Simulation summary

α-quartz SiO2 (P3221), N on O's site next to interstitial Li, net spin 1 μB at charge -1 and 0 μB at charge -2, in a metastable form at charge -1 | r²SCAN (remark: one charge is never the lowest (negative U); the pair isn't bound at some charges; such energies were too low in their lab check) | optical ionization energy (vertical) for electron detrapping from charge -2: 2.74 eV | classical (Franck-Condon) emission energy for radiative hole capture at charge -2: 3.86 eV
monoclinic gallium(III) oxide, Al_Ga-V_O complex, CN(O site) = 3 Ga at 1.91 Å on average, CN(Ga site) = 6 O at 2.00 Å on average, total moment 0 μ_B in the +2 charge state and 1 μ_B in the +1 charge state, using the metastable structure of the +2 charge state | HISS (remark: one charge is never the lowest (negative U); the pair isn't bound at some charges; such values missed their lab check) | optical ionization energy (vertical) for electron detrapping from charge +1: 3.49 eV
monoclinic zirconium dioxide, Oᵢ defect, total spin moment of 1 μB in the +1 charge state and 0 μB in the 0 charge state | DD-r2SCAN (remark: one charge is never the lowest (negative U); the host also self-traps holes; such values missed their lab check) | vertical optical ionization energy, hole to the valence band, initial charge state +1: 3.12 eV
wurtzite GaN (P63mc), O on N's site next to a vacancy of N, net spin 1 μB at charge +1 and 0 μB at charge 0 | HSE06 (remark: such energies were too low in their lab check) | optical ionization energy (vertical) for electron detrapping from charge 0: 1.44 eV | classical (Franck-Condon) emission energy for radiative hole capture at charge 0: 1.77 eV
wurtzite AlN (P63mc), As on Al's site, net spin 1 μB at charge -3 and 0 μB at charge -4 | HSE06 (remark: one charge is never the lowest (negative U); an unsure charge correction; such energies were too low in their lab check) | optical ionization energy (vertical) for electron detrapping from charge -4: 0.93 eV | classical (Franck-Condon) emission energy for radiative hole capture at charge -4: 4.66 eV
InP (indium(III) phosphide), Pd_In defect, total spin moment of 2 μB in the -1 charge state and 1 μB in the -2 charge state | HSE06 (remark: the spin is unsure; such energies were too low in their lab check) | optical ionization energy (vertical) for electron detrapping from charge -2: 0.29 eV | classical (Franck-Condon) emission energy for radiative hole capture at charge -2: 1.06 eV
HfZrO₄ (HZO) (Pc), S_O defect, 1Hf+2Zr-coordinated O site (mean 2.11 Å), net spin polarization 0 μB in the 0 charge state and 1 μB in the -1 charge state, 0 state taken in its metastable configuration | HISS (remark: such values missed their lab check) | optical ionization energy (vertical) for electron detrapping from charge -1: 1.37 eV
theta-aluminum oxide (C2/m), Hf_Al defect, Al site surrounded by 6 O atoms averaging 1.93 Å away, m_tot(q = 0) = 1 μB, m_tot(q = -1) = 0 μB | HSE06 (remark: such energies were too low in their lab check) | optical ionization energy (vertical) for electron detrapping from charge -1: 2.48 eV | classical (Franck-Condon) emission energy for radiative hole capture at charge -1: 4.09 eV
zinc-blende GaAs (F-43m), interstitial As, net spin 0 μB at charge +1 and 1 μB at charge 0, in a metastable form at charge 0 | HSE06 (remark: such energies were too low in their lab check) | optical ionization energy (vertical) for electron detrapping from charge 0: 1.06 eV | classical (Franck-Condon) emission energy for radiative hole capture at charge 0: 0.29 eV
m-hafnia, Mg_Hf-V_O complex, O site surrounded by 3 Hf atoms averaging 2.08 Å away, m_tot(q = 0) = 0 μB, m_tot(q = -1) = 1 μB, q = 0 not in its ground-state configuration | r²SCAN (remark: such energies were too low in their lab check) | optical ionization energy (vertical) for electron detrapping from charge -1: 2.14 eV
anatase titania (I4₁/amd), Ge_Ti defect, total spin moment of 1 μB in the +1 charge state and 0 μB in the 0 charge state | HSE06 (remark: the host also self-traps holes; such energies were too low in their lab check) | vertical optical ionization energy, hole to the valence band, initial charge state +1: 2.11 eV